DFT (r2SCAN) run on h-BN (P63/mmc), complex of magnesium incorporated on the boron sublattice and a nitrogen vacancy (Mg_B–V_N), at the experimental lattice parameters, charge state -2 (remark: such values missed their lab check) finished: initial-state contribution to the N 1s XPS binding-energy shift from the pristine crystal, averaged over 2 atoms 2.2 Å from the defect centre = -3.91 eV, initial-state contribution to the N 1s XPS binding-energy shift from the pristine crystal, averaged over 2 atoms 2.5 Å from the defect centre = -1.67 eV, initial-state N 1s core-level binding energy shift relative to the pristine crystal for an atom 2.9 Å from the defect center = -0.65 eV, initial-state contribution to the N 1s XPS binding-energy shift from the pristine crystal, averaged over 2 atoms 3.0 Å from the defect centre = -2.04 eV
DFT (r2SCAN) run on cubic Y2O3 (Ia-3), Al on Y's site next to interstitial O, charge -2, C1 symmetry, local vibrational mode: the 3rd highest of 5, mainly a stretch of O-Al finished: fraction of the mode's kinetic energy on one O atom 1.80 Å from the defect Al atom = 0.48, fraction of the mode's kinetic energy localized on the defect's Al atom = 0.28, fraction of the mode's kinetic energy on one O atom 1.83 Å from the defect Al atom = 0.08, angular deviation from ⟨110⟩ of the motion of the aluminum atom in the defect = 19 degrees
r2SCAN with semicore states run on amorphous ternary oxide containing indium and zinc in a mole ratio of 1 to 3, O atom (bonded to 2 In and 2 Zn at 1.95 to 2.27 Å), quenched structure 6, no defects (remark: such values missed their lab check; a learned potential made the glass) finished: ¹⁷O NMR quadrupolar coupling parameter C_Q = 2.59 MHz
r2SCAN+rVV10 run on MnCl2(10-14), reaction Mn(OH)* + Cl* + H2O(g) → Mn(OH)2* + HCl(g) at a top Mn atom (originally bonded to 5 Cl), 1.58 nm² cell (remark: not checked against measurements) finished: reaction energy of the ligand uptake step = 0.49 eV
HSE06-D3(BJ)//r2SCAN+rVV10 run on fluorinated m-ZrO2(-111), F areal density 18.0 × 10¹⁴ cm⁻², ligand transfer F* + BCl3 → Cl* + BFCl2, which hands Cl to a top Zr atom (originally bonded to 5 F and 3 O; already with 1 Cl in place of as many F), 1.33 nm^2 surface supercell (remark: r2SCAN+rVV10 missed its lab check on barriers; a lower path may exist; a surface atom is also pulled from its site; the starting surface has a lower form; the surface is metastable, as it has a lower form) finished: activation energy from the adsorbed state = 0.86 eV, transition-state energy relative to the separated reactants = 0.34 eV, reverse barrier from the adsorbed products = 0.61 eV, largest cumulative energy rise from any state to a later one on the reaction and desorption pathway = 0.86 eV
LC-ωPBE run on Si_db (back-bonded to two Si and one O) in the vicinity of the interface of HfO2/SiO2 on a Si(001) substrate (model no. 2), 0.5 Å into the Si from interface 1, the upper (001) face of Si against SiO2, total charge 0, reaction: Si• + NH3 → Si-NH2 + H (remark: one path at one site in one model; the bonds that change differ from those named; the released atom ends up bonded, not free; not checked against measurements) finished: TS energy referenced to the separated reactants, neutral dangling bond and gas-phase NH3 = 0.21 eV, relative energy of the final state (zero: separated neutral dangling bond and NH3 gas molecule) = -1.54 eV
r2SCAN ΔSCF run on β-Ga2O3 (C2/m), Hf on Ga's site next to a vacancy of Ga, charge -2, on the Ga site with 4 O at 1.84 to 1.87 Å, atom: O with 3 Ga at 1.89 to 1.94 Å, 2.0 Å from the defect (remark: such values missed their lab check) finished: O 1s core-level shift relative to the same site in the perfect crystal = -1.89 eV, O 1s core-level shift with respect to the site-averaged pristine bulk value = -1.78 eV, initial-state component of the oxygen 1s XPS chemical shift, referenced to the same crystallographic site in the defect-free host = -1.96 eV, final-state relaxation contribution to the O 1s BE shift from the perfect-lattice value at the same site = 0.07 eV
r2SCAN+rVV10 run on amorphous-phase Ta3N5, reaction Ta-N + H2 → Ta-H + H-N of one molecule with one Ta-N bond, site: 2.01 Å Ta–N bond (typical), attacked Ta CN 6 (N), leaving N with 4 Ta neighbours at 87°, 94° and 152° to the bond, end point of the reaction (remark: a learned potential made the glass; other bonds change too; the attacked bond doesn't fully break) finished: Bader charge on the attacked Ta atom = 2.49 e, net Bader charge on the departing N = -1.50 e, q_Bader(attacking H of the molecule) = -0.45 e, Bader charge on the transferred H atom = 0.38 e
PBEsol on HSE06 geometries run on monoclinic HfO2 (P21/c), Tc on Hf's site, charge 0, spin 3/2, about C1 symmetry, nucleus: O with 3 Hf at 2.07 to 2.13 Å, 2.71 Å from the atom with the most spin finished: ¹⁷O A_iso = -7.20 MHz, anisotropic ¹⁷O hyperfine coupling constant b (A∥ = a + 2b) = -2.30 MHz, ¹⁷O quadrupolar coupling constant C_Q = 1.38 MHz, spin density integrated over the atom's Voronoi cell = 0.049 electrons
r2SCAN ΔSCF on r2SCAN+rVV10 geometries run on pristine β-Si3N4(10-10), C atom (bonded to 3 H and N; one of 2 alike) of intact adsorbed SiMe3(NMe2), adsorbate coverage of 0.76 per nm² (remark: its lab check passed, but had no case like this; a bond of the surface opens) finished: C 1s core-level binding energy (CLBE, from the surface's pre-adsorption vacuum level, aligned to one measured peak) = 292.25 eV
DFT (r2SCAN) run on Nb (Im-3m), palladium hopping between interstitial positions (remark: not checked against measurements) finished: dissolution energy of Pd at the rate-limiting saddle point (reference: bulk palladium) = 2.56 eV
RPBE//rev-vdW-DF2 run on *N2O → *NO + *N on Ru(0001) predosed with chlorine to 5.9 atoms nm⁻², cell cross-section 1.02 nm^2 (remark: not checked against measurements) finished: reaction energy at infinite separation of the adsorbed species = -1.67 eV
binary-encounter-Bethe (BEB) theory on G0W0 levels//ωB97X-D3(BJ) run on gaseous TeH(NEt2), name: (diethylamido)hydridotellurium (remark: this method missed its lab check) finished: total electron ionization (EI) cross-section maximum = 20.3 Å²
r2SCAN + a Boltzmann size-effect model run on Nb5B6 (Cmmm), top-surface normal (011), J in the surface plane, J ⊥ [100], single crystal, p = 0, b > a setting (remark: not checked against measurements; its bulk resistivity comes from a calculation that missed its lab check) finished: thin-film resistivity at 295 K and 5 nm thickness = 23.4 μΩ·cm, thin-film resistivity at 295 K and 10 nm thickness = 17.8 μΩ·cm, thin-film resistivity at 295 K and 20 nm thickness = 14.9 μΩ·cm
binary-encounter-Bethe (BEB) theory on G0W0 levels//ωB97X-D3(BJ) run on gaseous ZrCl2, name: zirconium dichloride (remark: not checked against measurements) finished: electron-impact TICS at 50 eV = 12.2 Å², electron-impact TICS at 70 eV = 12.4 Å², electron-impact TICS at 100 eV = 11.7 Å², electron-impact TICS at 200 eV = 8.94 Å², electron-impact TICS at 500 eV = 5.08 Å², electron-impact TICS at 1000 eV = 3.04 Å²
HSE06 on r2SCAN+rVV10 geometries run on unsupported 6-cation-layer Hf0.5Zr0.5O2 (100) slab cleaved from the antipolar Pbca phase, 1 O replaced (2 F for each) per 27 Å² surface cell per side, layer-by-layer Hf/Zr ordering, indices of the 10.0 × 5.2 × 5.1 Å bulk cell (remark: not checked against measurements; the bare film is only metastable) finished: E(products) − E(reactants) per O replaced by 2 F when the clean slab reacts with HF and liberates H2O = -2.461 eV, ionisation energy change ΔIE from the bare film (bulk band-edge reference, two-face average) = 1.27 eV